Calculated properties

a NbIr/c-BN (110) Schottky junction was studied in r2SCAN with HSE06 band edges (remark: this method failed its lab check), where its E_c − E_F at the interface equals 3.10 eV and its E_F − E_v at the interface equals 2.68 eV.
Within r²SCAN, a film of Sn3W on ZrO2 (remark: a learned potential made the glass) is found to have a vacuum work function of the electrode cleaved from the insulator of 4.298 eV and an unrelaxed W_ad of 0.433 J m-2.
SrMoO4 (112) covered by Pt (001) was studied in r2SCAN+rVV10 (remark: this method failed a lab check: a work of adhesion's change between two substrates), where its W_sep equals 0.93 J m-2, its W_adh (upper limit 2 × metal surface energy) equals 0.93 J m-2 and its Young–Dupré contact angle equals 129 °.
an YRh/4H-SiC (0001) Schottky junction was studied in r2SCAN with HSE06 band edges (remark: this method failed its lab check), where its E_c − E_F at the interface equals 1.25 eV and its E_F − E_v at the interface equals 1.89 eV.
a La/InAs (001) Schottky junction was studied in r²SCAN, where its interfacial energy γ equals -4.65 J m-2.
Within r²SCAN, interfacial Pt_Ti in TiSi(001)/Si(111) (1.95×10¹⁴ per cm²) (remark: another sort of site lies lower; the contact is strongly strained; an idealized interface; this method failed its lab check) is found to have a site energy when replacing titanium in the interior of TiSi, with the main interface site taken as zero of 0.48 eV and a site energy when replacing silicon in the interior of TiSi, with the main interface site taken as zero of 0.22 eV.
P6/mmm ScB2(10-11) on I-42d CuBSe2(101) was studied in r2SCAN+rVV10, where its shortest nearest-neighbor distance across the interface equals 1.99 Å and its dipole-induced potential shift at the interface equals -0.63 eV.
Within a dielectric-dependent hybrid + spin-orbit coupling, the interface of β-Al0.25In0.25Ga1.5O3 with β-AlGaO3, coherently strained to (−201)-oriented β-Ga2O3 is found to have an E_c(β-AlGaO3) - E_c(β-Al0.25In0.25Ga1.5O3) of 0.700 eV, a calculated band gap of β-Al0.25In0.25Ga1.5O3 of 5.051 eV and a calculated band gap of β-AlGaO3 of 6.054 eV.
Within r2SCAN+rVV10, Be(0001) on La2SiO5(−101) (X1 oxyorthosilicate structure) is found to have an interface spacing of 2.02 Å.
Within HSE, NiSi(212)/Si(001) contact with N dopant atoms on interfacial Si sites (1.69×10¹⁴ per cm²) (remark: another sort of site lies lower; an idealized interface; the same calculation in r2SCAN failed its lab check) is found to have a Φ_Bn of 0.75 eV and a SBH for holes of 0.40 eV.
NiGe (011) covered by Li (110) was studied in r2SCAN+rVV10 (remark: this method failed its lab check), where its W_sep equals 2.36 J m-2, its W_adh (upper limit 2 × metal surface energy) equals 1.10 J m-2 and its Young–Dupré contact angle equals 0 °.
Within r2SCAN+rVV10, tetragonal AgGaS2 (103)/tetragonal CuAlSe2 (103), fit 2 (remark: not checked against measurements) is found to have an E_v(AgGaS2) - E_v(CuAlSe2) of -0.71 eV and an E_c(AgGaS2) - E_c(CuAlSe2) of -0.66 eV.
Within r2SCAN+rVV10 with HSE06 band edges, 1L-MoTe2 in contact with Co (0001) (remark: this method failed a lab check: a barrier's change between two contacts, against spectra) is found to have an E_c − E_F at the interface of 0.625 eV and an E_F − E_v at the interface of 0.751 eV.
tetragonal AlInAs2 (112) [zincblende (110)]/tetragonal InGaP2 (100) [zincblende (110)], fit 3 was studied in r2SCAN+rVV10 (remark: not checked against measurements), where its E_v(AlInAs2) - E_v(InGaP2) equals 0.23 eV and its E_c(AlInAs2) - E_c(InGaP2) equals -0.03 eV.
TiSi(010)/Si(110) contact with N dopant atoms on interfacial Si sites (1.59×10¹⁴ per cm²) was studied in HSE (remark: another sort of site lies lower; a nearly equal site gives another shift; an idealized interface; the same calculation in r2SCAN failed its lab check), where its Φ_Bn equals 0.85 eV and its SBH for holes equals 0.30 eV.
Within r2SCAN+rVV10, cubic LiGa (110) on top of tetragonal ScVO4 (100) (remark: this method failed a lab check: work of separation) is found to have a W_sep of 1.03 J m-2.
Within r2SCAN+rVV10, BaO-terminated BaZrO3 (001) covered by Cu (111) is found to have an interface spacing of 2.56 Å.
the GaN–Tb0.7La0.3O1.5 interface was studied in dielectric-dependent PBE0 (remark: a learned potential made the glass; 4f levels left out), where its calculated E_g,ins equals 5.349 eV.
Within r2SCAN+rVV10 with HSE06 band edges, cubic GaAs (100)/tetragonal PbTiO3 (100) is found to have an E_v(GaAs) - E_v(PbTiO3) of 1.82 eV and an E_c(GaAs) - E_c(PbTiO3) of 0.27 eV.
Within r²SCAN, P_(Ge,Si) at the CoSi2(001)/Si0.5Ge0.5(001) interface (0.81×10¹⁴ per cm²) (remark: an idealized interface; this method failed its lab check) is found to have a ΔSBH for electrons (doped − undoped) of -0.12 eV.
a NiGe/Ga2AsSb (110) Schottky junction was studied in r²SCAN, where its interfacial energy γ equals 0.86 J m-2.
cubic Co2FeGa (111)/trigonal La2O2Se (0001) was studied in r2SCAN+rVV10 with HSE06 band edges (remark: this method failed a lab check: a barrier's change between two metals on one substrate), where its E_c − E_F at the interface equals 0.97 eV and its E_F − E_v at the interface equals 2.29 eV.
Within r²SCAN, a film of Ru3Nb on Al2O3 (remark: a learned potential made the glass) is found to have a vacuum work function of the electrode cleaved from the insulator of 4.256 eV and an unrelaxed W_ad of 2.077 J m-2.
Within r2SCAN+rVV10, monoclinic MoO2 (010) on top of rhombohedral Ba3V2O8 (0001) is found to have a shortest nearest-neighbor distance across the interface of 2.85 Å and a dipole-induced potential shift at the interface of 1.26 eV.